Calculated properties

α-cristobalite SiO2(101) with 4.9 single silanols per nm², band of the N-C stretch of CH2 bonded to C and N (mixed with the rock of CH3 bonded to C; the lower in wavenumber of 2 such; one mode per cell) at the reacting site after the step O-H* + Hf(NEtMe)4 → O-Hf(NEtMe)3* + HNEtMe, 1.6 nm² cell by rev-vdW-DF2 (remark: the product may have lower forms) -> mean bond distance of the stretching bonds 1.485 angstrom
otherwise H-terminated Si(001)-2×1, band of the Ge-H stretch of GeH2 bonded to two Si (the higher in wavenumber of 2 such; one mode per cell) at the reacting site before the step Cl* + H* → HCl(g) (with one atom from each of two neighbouring top atoms that aren't dimerised (SiH-Cl and GeH-H); each site atom also has an outer H), 2.4 nm² cell by rev-vdW-DF2 -> mean bond distance of the stretching bonds 1.539 angstrom
Ge(100)-(2×1) with coadsorbed OH and H (one pair per dimer, all OH along one edge of the dimer row), band of the symmetric N-C stretch of CH3 bonded to N (mixed with the rock of CH3 bonded to N; 3 modes per cell) at the reacting site after the step O-H* + Hf(NMe2)4 → O-Hf(NMe2)3* + HNMe2, 1.3 nm² cell by rev-vdW-DF2 (remark: the product may have lower forms) -> mean bond distance of the stretching bonds 1.457 angstrom
HfO₂(001) (monoclinic, hydroxylated, 7.6 bridging OH/nm²), band of the antisymmetric Si-C stretch of CH3 bonded to Si (mixed with the rock of CH3 bonded to Si; one mode per cell) at the reacting site after the step O-H* + SiMe3(NMe2) → O-SiMe3* + HNMe2, 1.1 nm² cell by DFT-PBEsol (remark: the product may have lower forms) -> mean bond distance of the stretching bonds 1.872 angstrom
(0001) surface of β-Si₃N₄ bearing 6.0 NH₂ and 6.0 NH per square nanometer, band of the symmetric Hf-O stretch of O bonded to C and Hf (one mode per cell) at the reacting site after the step N-H* + Hf(OMe)4 → N-Hf(OMe)3* + MeOH, 1.5 nm² cell by DFT-PBEsol (remark: the product may have lower forms) -> mean bond distance of the stretching bonds 2.011 angstrom